First-principles data

compound, space group, system, theory, remark, result
Cd6S4SeTe, #146, "neutral V_Cd center (next to 4 S), 24-atom cell", HSE06 hybrid DFT, doubtful, net spin moment of the cell 0.250 μB; largest spin moment on one atom 0.082 μB
Cs2N3Br, #127, "neutral V_Cs center, 24-atom cell", revTPSS, -, net spin moment of the cell 1 μB; largest spin moment on one atom 0.099 μB
α-gallia, #167, "As_O center, 1 in 24", DFT (PBEsol), -, net spin moment of the cell 1 μB; largest spin moment on one atom 0.283 μB
K2NiF4-type C2S, -, "Sb_Si center, 1 in 5", DFT (PBEsol), -, net spin moment of the cell 0.969 μB; largest spin moment on one atom 0.204 μB
Fe3Al2Si3, P-1, "Co substituting for Al (15-fold site), 1 in 8", PBEsol+SOC, "doubtful: the moment doesn't fit the electron count, so bands are partly filled on this k-mesh", "net spin moment of the cell 2.228 μB; largest spin moment on one atom 1.422 μB; largest orbital moment on one atom, in size 0.161 μB"
stishovite (silicon dioxide), #136, "Cr_Si center, 1 in 16", PBEsol+SOC, -, "net spin moment of the cell 1.999 μB; largest spin moment on one atom 1.913 μB; largest orbital moment on one atom, in size 0.035 μB"
ordered TiPtGe0.25Si0.75, #160, "neutral V_Ti center (site 1 of 4), 36-atom cell", DFT (PBEsol), doubtful, net spin moment of the cell 0.134 μB; largest spin moment on one atom 0.011 μB
W6PCl17, #44, "neutral F_i center, 24-atom cell", DFT (PBEsol), doubtful, net spin moment of the cell 0.000 μB; largest spin moment on one atom 0.000 μB
stannite CZGS, -, "vanadium-for-Cu substitution, 1 in 10", r2SCAN meta-GGA, "doubtful: the moment doesn't fit the electron count, so bands are partly filled on this k-mesh", net spin moment of the cell 3.629 μB; largest spin moment on one atom 2.143 μB
AgCr4AlS8, F-43m, "neutral Cr vacancy, 28-atom cell", SCAN+rVV10, not the ground state, net spin moment of the cell 18 μB; largest spin moment on one atom 2.983 μB
CsKNa2Te2, P4mm, "neutral Na vacancy, 24-atom cell", r2SCAN meta-GGA, doubtful, net spin moment of the cell 0.999 μB
Cu3Au-type Pt3Ti, -, "Mn_Pt center, 1 in 24", r2SCAN meta-GGA, doubtful, net spin moment of the cell 2.234 μB
strontium arsenide Sr2As, #139, "Ge_As center, 1 in 10", DFT (PBEsol), doubtful, net spin moment of the cell 0.459 μB; largest spin moment on one atom 0.015 μB
ordered PbZr0.5Ti0.5O3, #8, "N_O center (next to 2 Zr), 1 in 18", r2SCAN meta-GGA, -, net spin moment of the cell 1 μB; largest spin moment on one atom 0.686 μB
intermetallic SrCo2Zn3, #191, "neutral V_Co center, 36-atom cell", r2SCAN meta-GGA, "doubtful: the moment doesn't fit the electron count, so bands are partly filled on this k-mesh", net spin moment of the cell 2.295 μB; largest spin moment on one atom 1.750 μB
zinc thiogallate, #111, "P_S center, 1 in 16", DFT (PBEsol), -, net spin moment of the cell 1 μB; largest spin moment on one atom 0.396 μB
silicon diselenide, #14, "Ir_Si center (site 2 of 2), 1 in 8", sX-LDA, doubtful, net spin moment of the cell 0.500 μB; largest spin moment on one atom 0.352 μB
iron germanide Fe13Ge3, #221, "Bi_Ge center, 1 in 6", DFT (PBEsol), doubtful, net spin moment of the cell 50.91 μB
francium gold bromide Fr4AuBr3, #65, "neutral V_Br center (site 2 of 2), 32-atom cell", DFT (PBEsol), -, net spin moment of the cell 1 μB; largest spin moment on one atom 0.021 μB
SiS2, P21/c, "Bi substituting for Si, 1 in 12", DFT-LDA, -, net spin moment of the cell 0.999 μB; largest spin moment on one atom 0.294 μB
MgCu2SiS4, Pmn21, "W substituting for Cu, 1 in 8", r2SCAN+rVV10, -, net spin moment of the cell 1 μB; largest spin moment on one atom 0.525 μB
2H-molybdenum(IV) sulfide, #194, "Zn_Mo center, 1 in 18", rVV10, "doubtful: the moment doesn't fit the electron count, so bands are partly filled on this k-mesh", net spin moment of the cell 1.655 μB; largest spin moment on one atom 0.171 μB
Ba2Ca2PBiO, #107, "neutral Ca_i center, 35-atom cell", r2SCAN meta-GGA, "doubtful: the moment doesn't fit the electron count, so bands are partly filled on this k-mesh", net spin moment of the cell 1.5 μB; largest spin moment on one atom 0.113 μB
copper(I) tetracyanoborate, #215, "Sc_Cu center, 1 in 4", DFT (PBEsol), -, net spin moment of the cell 2 μB; largest spin moment on one atom 0.503 μB
ZrS3, P21/m, "Fe substituting for S (site 1 of 3), 8.33% Fe", SCAN+rVV10, -, net spin moment of the cell 2 μB; largest spin moment on one atom 2.516 μB
AlGeTe3, -, "neutral V_Al center in a sheet, 40-atom cell", DFT (PBEsol), "doubtful: the moment doesn't fit the electron count, so bands are partly filled on this k-mesh", net spin moment of the cell 2 μB; largest spin moment on one atom 0.133 μB
wolframite-type gallium tantalate, -, "Li_Ga center, 1 in 4", r2SCAN+rVV10, -, net spin moment of the cell 2 μB; largest spin moment on one atom 0.348 μB
monoclinic zirconium oxide, #14, "Rh_Zr center, 1 in 8", PBEsol+SOC, doubtful, "net spin moment of the cell 0.858 μB; largest spin moment on one atom 0.478 μB; largest orbital moment on one atom, in size 0.032 μB"
lithium iron bromide Li2FeBr4, #65, "In_Fe center, 1 in 4", DFT (PBEsol), -, net spin moment of the cell 11 μB; largest spin moment on one atom 3.384 μB
intermetallic Sr5Bi3, #193, "Eu_Sr center (14-fold site), 1 in 20", HSE06 hybrid DFT, doubtful, net spin moment of the cell 7 μB
orthorhombic calcium zirconium oxide, -, "Ru_Zr center, 1 in 8", r2SCAN+D3(BJ)-ATM, -, net spin moment of the cell 2 μB; largest spin moment on one atom 1.266 μB
intermetallic Ti4Ir2Co, #166, "neutral V_Ti center (7-fold site), 28-atom cell", DFT (PBEsol), doubtful, net spin moment of the cell 0.000 μB